Within DFT (PBEsol), Nb5 cluster on Rh(111) (energetically best arrangement flat on the substrate) is found to have a shortest Nb-Nb distance within the cluster of 2.84 Å, a shortest distance to a surface Rh atom of 2.31 Å, a net Bader charge on the cluster of 3.20 e, a net Hirshfeld spin moment on the cluster of 0.0 μB and an adhesion energy against the free cluster frozen in this shape (positive if bound) of 23.17 eV.